Simulation summary

1. TaMo₁₀ (No. 12): PET-OMat-S (machine-learned potential) enthalpy of formation -0.05 eV atom⁻¹
2. Na3Ba3AsSb2 (P-62m): PBEsol enthalpy of formation -0.86 eV atom⁻¹
3. CsHSe (R3m): r2SCAN enthalpy of formation -0.85 eV atom⁻¹ [observed: CsHSe (Pm-3m): formation enthalpy -36.7 kcal/mol (298 K)]
4. TaSeS (No. 6): PET-MAD-S 1.6 (machine-learned potential) (remark: doubtful: it includes the strain energy of another functional's geometry) enthalpy of formation -1.07 eV atom⁻¹
5. CuAg₃Sn₂S₄Se₂ (No. 1): PBEsol enthalpy of formation -0.25 eV atom⁻¹
6. Mg6SeS5 (Pm): MS1 enthalpy of formation -1.54 eV atom⁻¹
7. Rb₂CuAuI₆ (No. 139): LDA (remark: doubtful: it includes the strain energy of another functional's geometry) enthalpy of formation -0.92 eV atom⁻¹
8. Fe₅Co₃B₈ (No. 25): SevenNet-l3i5 (machine-learned potential) enthalpy of formation -0.42 eV atom⁻¹